First-principles data

underdense amorphous InGaZnO$_4$ of density 5.53 g/cm³, O atom (of those within 4 Å) whose 1s level changes most at an O vacancy (charge 0) / r2SCAN with a full core hole (remark: such values missed their lab check; a learned potential made the glass; some sites may ionize in a larger cell; some sites include a lasting rearrangement of the glass) / mean O K-edge absorption threshold energy over the 4 sites coordinated to 1 In and 2 Ga (defined at 0.25 Mb, 1 eV broadening, energy axis calibrated on the measured ZnO peak): 532.32 eV / mean O K-edge NEXAFS onset of the 7 sites having 1 In, 1 Ga and 1 Zn as bonded neighbours (threshold of 0.25 Mb, spectra broadened by 1 eV and calibrated to the experimental peak of ZnO): 531.66 eV / 32-site mean of the normalised first moment M$_1$/M$_0$ of the O K-edge XAS (528–548 eV integration window, 1 eV broadening, calibrated against the measured ZnO peak): 538.54 eV / O K-edge absorption centroid (528–548 eV, 1 eV broadening, calibrated to the measured ZnO peak, minimum over 32 sites): 538.03 eV / normalized first moment of the O K-edge XAS over 528–548 eV (1 eV broadening, energy axis aligned to the experimental ZnO peak, highest of 32 sites): 539.03 eV / 1-sigma spread of the intensity-weighted mean energy of the O K-edge absorption over 32 sites: 0.28 eV